DFT (r2SCAN) gives Mg₂CoCu₃O₆ (magnesium cobalt copper oxide) (space group No. 6) (remark: doubtful: the cell and its end members may not have kept one structure) a MgCu₂O₃–MgCo₂O₃ mixing energy (Pmmn endmembers as reference) of -1.888 meV atom⁻¹. DFT (LDA) predicts that MgCoCuO₃ (magnesium cobalt copper oxide) (space group No. 31) (remark: doubtful: it includes the strain energy of another functional's geometry) has a MgCu₂O₃–MgCo₂O₃ mixing energy (Pmmn endmembers as reference) of 1.791 meV atom⁻¹.